Computed values

According to r2SCAN meta-GGA, substitutional Si on the Al site at the NiAl(110)/Ru(0001) coincidence interface (1 solute per 0.93 nm², 8:15 surface unit cell match, twist angle 30°, Ru strain -0.2% and -2.2%) (remark: not checked against measurements; an idealized interface, with no sites tried inside the Ru; the conductor would break within itself first) has a free-surface segregation energy (substitutional, bulk NiAl reference, solute on the NiAl fracture face, negative = binding) of -0.29 eV. At the r2SCAN meta-GGA level, Cl substituting for Ni at the coincidence interface of NiAl(110) with bcc Ta(110) (1 solute per 0.70 nm², 2:3 surface unit cell match, twist angle 0°, Ta strain 0.1% and 0.1%) (remark: not checked against measurements; an idealized interface, with no sites tried inside the Ta; the conductor would break within itself first) shows a free-surface segregation energy from a substitutional site in bulk NiAl (negative if bound) (solute on the Ta fracture surface) of -6.07 eV. According to r2SCAN meta-GGA, Cl replacing Ni at the coincidence heterointerface of NiAl(110) and the Ta-terminated (0001) face of WC-prototype TaN (one impurity atom per 1.51 nm², near-coincidence match of 13:20 surface cells, in-plane rotation 16.1°, misfit accommodated by straining TaN 1.5% and -0.6%) (remark: not checked against measurements; an idealized interface, with no sites tried inside the TaN; the host has moments that may be an artifact; the conductor would break within itself first) has a free-surface segregation energy (substitutional, bulk NiAl reference, solute on the NiAl fracture face, negative = binding) of -5.03 eV. At the r2SCAN+rVV10 level, Si substituting for Ni at the coincidence interface of NiAl(110) with two sheets of graphene (one solute atom per 1.04 nm², matched at 9:20 surface cells, rotated by 30°, graphene strained by 0.8% and -1.2%) (remark: not checked against measurements; an idealized interface, with no sites tried inside the graphene; a lower, rearranged form isn't counted) shows a free-surface segregation energy (substitutional, bulk NiAl reference, solute on the NiAl fracture face, negative = binding) of -1.42 eV.